Calculated properties

According to r²SCAN+rVV10, one HCl molecule in SiO2 in the amorphous state (energetically preferred site in one glass model, centered 3.35 Å from the nearest atom of the unperturbed network, closest approach H–O at 2.17 Å, guest at rest) (remark: a learned potential made the glass) has a highest harmonic vibrational wavenumber of the guest in the rigid glass of 2820 cm⁻¹, a 2nd highest harmonic normal-mode frequency of the gas species with the glass network fixed of 340 cm⁻¹, a harmonic wavenumber ν̃ of the 3rd highest guest mode in a rigid glass matrix of 270 cm⁻¹, a 4th largest harmonic wavenumber of the guest species with the host immobilized of 90 cm⁻¹, a 5th largest harmonic wavenumber of the guest species with the host immobilized of 70 cm⁻¹ and a 6th largest harmonic wavenumber of the guest species with the host immobilized of 40 cm⁻¹. According to r²SCAN+rVV10, one CH4 molecule in hydrogenated amorphous carbon (a-C:H) with 36% H (modelled as C96H54) (at one cell's lowest site, centred 2.79 Å from the nearest atom of the undisturbed glass, closest contact H to H 2.20 Å, at rest) (remark: the glass is a bond-switching model) has a highest harmonic vibrational wavenumber of the guest in the rigid glass of 3120 cm⁻¹, a 2nd highest harmonic normal-mode frequency of the gas species with the glass network fixed of 3110 cm⁻¹, a harmonic wavenumber ν̃ of the 3rd highest guest mode in a rigid glass matrix of 3110 cm⁻¹, a 4th largest harmonic wavenumber of the guest species with the host immobilized of 2990 cm⁻¹, a 5th largest harmonic wavenumber of the guest species with the host immobilized of 1540 cm⁻¹ and a 6th largest harmonic wavenumber of the guest species with the host immobilized of 1530 cm⁻¹. At the r²SCAN+rVV10 level, one H2O molecule in amorphous Si28B6P4O75 (BPSG, 3 B : 2 P : 14 Si) (TS at the diffusion bottleneck of one supercell, ring containing 6 Si, 1 B, 1 P and 8 O, centred 2.13 Å from the nearest atom of the undistorted network, closest approach H···O 1.77 Å) (remark: the glass is a bond-switching model; a lower path may be missing) shows a highest harmonic vibrational wavenumber of the guest in the rigid glass of 3710 cm⁻¹, a 2nd highest harmonic normal-mode frequency of the gas species with the glass network fixed of 3540 cm⁻¹, a harmonic wavenumber ν̃ of the 3rd highest guest mode in a rigid glass matrix of 1620 cm⁻¹, a 4th largest harmonic wavenumber of the guest species with the host immobilized of 790 cm⁻¹, a 5th largest harmonic wavenumber of the guest species with the host immobilized of 620 cm⁻¹ and a 6th largest harmonic wavenumber of the guest species with the host immobilized of 390 cm⁻¹. At the r²SCAN+rVV10 level, one Ne atom in hydrogenated amorphous silicon carbide (SiC:H) with 42% H (modelled as Si40C44H60) (at one cell's lowest site, centred 2.41 Å from the nearest atom of the undisturbed glass, closest contact Ne to H 2.45 Å, at rest) (remark: the glass is a bond-switching model) shows a highest harmonic vibrational wavenumber of the guest in the rigid glass of 100 cm⁻¹ and a 2nd highest harmonic normal-mode frequency of the gas species with the glass network fixed of 40 cm⁻¹. According to r²SCAN+rVV10, one NH3 molecule in amorphous Si36N22C28H54 (SiCN:H, [H] = 39 at.%) (energetically preferred site in one glass model, centered 2.35 Å from the nearest atom of the unperturbed network, closest approach N–H at 2.24 Å, guest at rest) (remark: the glass is a bond-switching model) has a highest harmonic vibrational wavenumber of the guest in the rigid glass of 3550 cm⁻¹, a 2nd highest harmonic normal-mode frequency of the gas species with the glass network fixed of 3540 cm⁻¹, a harmonic wavenumber ν̃ of the 3rd highest guest mode in a rigid glass matrix of 3420 cm⁻¹, a 4th largest harmonic wavenumber of the guest species with the host immobilized of 1640 cm⁻¹, a 5th largest harmonic wavenumber of the guest species with the host immobilized of 1630 cm⁻¹ and a 6th largest harmonic wavenumber of the guest species with the host immobilized of 1070 cm⁻¹. According to r²SCAN+rVV10, one HCl molecule in organosilicate glass (SiCOH) with two methyl groups to three Si (modelled as Si27C18O45H54) (at one cell's bottleneck, centred 1.82 Å from the nearest atom of the undisturbed glass, closest contact H to H 2.24 Å, at the transition state) (remark: the glass is a bond-switching model; a lower path may be missing) has a highest harmonic vibrational wavenumber of the guest in the rigid glass of 2880 cm⁻¹, a 2nd highest harmonic normal-mode frequency of the gas species with the glass network fixed of 440 cm⁻¹, a harmonic wavenumber ν̃ of the 3rd highest guest mode in a rigid glass matrix of 120 cm⁻¹, a 4th largest harmonic wavenumber of the guest species with the host immobilized of 110 cm⁻¹ and a 5th largest harmonic wavenumber of the guest species with the host immobilized of 100 cm⁻¹. According to r²SCAN+rVV10, one H2O molecule in Ta2O5 in the amorphous state (transition state with closest guest–host pair H···O at 1.75 Å, in one cell's bottleneck, bounded by a ring of 6 Ta plus 6 O and centred 0.98 Å from the nearest atom of the glass without the guest) (remark: a learned potential made the glass; bonds of the glass change; for the intact gas, which may also react with the glass; a lower path may be missing; the top is approximate, as no saddle converged) has a 7th largest harmonic wavenumber of the guest species with the host immobilized of 430 cm⁻¹ and a 8th largest harmonic wavenumber of the guest species with the host immobilized of 220 cm⁻¹. According to r²SCAN+rVV10, one HCl molecule in Si4O5N2 in the amorphous state (energetically preferred site in one glass model, centered 3.14 Å from the nearest atom of the unperturbed network, closest approach H–O at 1.89 Å, guest at rest) (remark: a learned potential made the glass; for the intact gas, which may also react with the glass) has a highest harmonic vibrational wavenumber of the guest in the rigid glass of 2690 cm⁻¹, a 2nd highest harmonic normal-mode frequency of the gas species with the glass network fixed of 470 cm⁻¹, a harmonic wavenumber ν̃ of the 3rd highest guest mode in a rigid glass matrix of 380 cm⁻¹, a 4th largest harmonic wavenumber of the guest species with the host immobilized of 110 cm⁻¹, a 5th largest harmonic wavenumber of the guest species with the host immobilized of 90 cm⁻¹ and a 6th largest harmonic wavenumber of the guest species with the host immobilized of 70 cm⁻¹.